Simulation summary

We ran DFT (PBE) on Ni21Pb2C6 (space group Fm-3m) and found that its formation enthalpy is 0.18 eV/atom.